{"compound": "a free-standing (-111) film of 6 cation layers cut from monoclinic (P21/c) ZrO2", "system": "with 2 H2O taken up on each face, doped with 1 Ti for Zr per 44 Å² cell, dopants in the second cation layer", "method": "one-shot HSE06 on r2SCAN+rVV10 orbitals and geometries", "remark": "not checked against measurements", "energy to dissolve rutile TiO2 in the host and precipitate monoclinic ZrO2 [eV per Ti]": 0.448}